| compound | case | method | remark | mean adsorption energy per F atom (F taken from gaseous HF minus ½ H2, negative if exothermic) [eV] |
|---|---|---|---|---|
| layer of atomic F on the Si-terminated tetragonal MoSi2(112) surface | 4.8 fluorine atoms per square nanometer | BEEF-vdW on rescaled rev-vdW-DF2 geometries | the same calculation in rev-vdW-DF2 missed its lab check on pure metals | -1.59 |
| layer of atomic F on the Si-terminated CoSi2(111) surface | 10.1 fluorine atoms per square nanometer | RPBE on rescaled rev-vdW-DF2 geometries | the same calculation in rev-vdW-DF2 missed its lab check on pure metals; the thin clean slab is slightly more stable with its upper planes slid | -0.94 |
| a layer of atomic F on the Al/Ir-terminated IrAl(110) surface | 9.8 F atoms/nm² | rev-vdW-DF2 | this method missed its lab check on pure metals; the layer reconstructs the surface, and other reconstructions may be lower | -0.81 |